DFT results

Calculations on Cu2AuPSe4 in I-42m with r2SCAN yield a mean Bader effective charge Q$_B$ of Cu of 0.44 e, a mean Bader effective charge Q$_B$ of Au of 0.06 e, a mean Bader effective charge Q$_B$ of P of 0.44 e and a mean Bader effective charge Q$_B$ of Se of -0.34 e.

With r2SCAN, we obtain for monoclinic PtSc$_6$Ge$_2$Se$_3$ in C2/m, #12 a V/N of 20.8 Å^3/atom.

With r2SCAN, we obtain for tetragonal Al$_2$Cu$_2$Ni$_2$VHf in P-4m2, #115 a magnetization M of 0.00 μ_B/atom.

Calculations on Sc3HfC2Se2 in P3m1 with r2SCAN yield a mean atoms-in-molecules (AIM) basin volume for Sc of 10.1 Å^3, a mean atoms-in-molecules (AIM) basin volume for Hf of 12.6 Å^3, a mean atoms-in-molecules (AIM) basin volume for C of 17.8 Å^3 and a mean atoms-in-molecules (AIM) basin volume for Se of 25.6 Å^3.

Calculations on O3-type NaCrS2 in R-3m with GW (G0W0@r²SCAN) yield a calculated bandgap energy of 2.75 eV.

Calculations on Sr2Eu2SbAsO in I4mm with r²SCAN+rVV10 yield a Eu-site μ$_{spin}$ magnitude (incl. SOC) of 6.59 μB and a net spin moment with SOC of 13.96 μB per formula unit.

Calculations on tetragonal AgPt$_5$Ni$_4$ in P4/mmm, #123 with r2SCAN yield a mean atoms-in-molecules (AIM) basin volume for Ni of 9.8 Å^3, a mean atoms-in-molecules (AIM) basin volume for Pt of 16.7 Å^3 and a mean atoms-in-molecules (AIM) basin volume for Ag of 14.7 Å^3.

With r2SCAN, we obtain for NaAu(SO4)2 in P21/c a mean Bader effective charge Q$_B$ of Na of 0.92 e, a mean Bader effective charge Q$_B$ of Au of 1.35 e, a mean Bader effective charge Q$_B$ of S of 4.02 e and a mean Bader effective charge Q$_B$ of O of -1.29 e.

With r2SCAN, we obtain for orthorhombic Pt$_4$La$_3$Sb$_4$ in Immm, #71 a V/N of 24.7 Å^3/atom.

Calculations on Sr2Ni2Ge in C2/c with r2SCAN yield a L* (CIELAB colour) of 77, a CIE a* of 2, a colour coordinate b* of 7 and a C*$_{ab}$ of 7.

With HSE06, we obtain for triclinic C$_{16}$H$_{14}$N$_2$O in P-1, #2 a calculated lowest direct bandgap of 3.94 eV and a bandgap calculated with spin–orbit coupling (SOC) of 3.94 eV.

With r²SCAN+rVV10 shifted to the HSE06 gap, we obtain for C28H26CuN4O10 in P-1 a lowest photon energy with direct absorption coefficient α$_{dir}$ ≥ 1 μm⁻¹ of 4.42 eV, a calculated optical absorption onset relative to E$_g$ of 0.59 eV, a lowest photon energy with direct absorption coefficient α$_{dir}$ ≥ 10 μm⁻¹ of 5.59 eV, a direct absorption coefficient at 589 nm of 0.00 per μm and a maximum theoretical PV efficiency for a 0.5-micrometer-thick absorber (direct absorption only) of 0.0 %.

With r²SCAN+rVV10, we obtain for tetragonal PdAgTl$_2$Cl$_6$ in I4/m, #87 a Tl 6s contribution to N(E$_F$) in states per eV per Tl atom of 0.001, a Tl 6p contribution to N(E$_F$) in states per eV per Tl atom of 0.001, an Ag 4d contribution to N(E$_F$) in states per eV per Ag atom of 0.083, a Pd 4d contribution to N(E$_F$) in states per eV per Pd atom of 0.71 and a Cl 3p contribution to N(E$_F$) in states per eV per Cl atom of 0.13.

With r2SCAN, we obtain for cubic PtMn$_4$Nb in F-43m, #216 a Mn-site μ$_{spin}$ magnitude (incl. SOC) of 2.92 μB and a Pt-site μ$_{spin}$ magnitude (incl. SOC) of 0.16 μB.

Calculations on Nb2VB4 in Immm with r2SCAN yield a small-sphere absorption in water over the 400–700 nm range of 12 μm²/μm³ and a small-sphere absorption in water over the 700–1350 nm range of 5.8 μm²/μm³.

Calculations on cubic Cr$_4$NiZnS$_8$ in F-43m, #216 with r2SCAN yield a total magnon bandwidth W$_{mag}$ of 138 meV.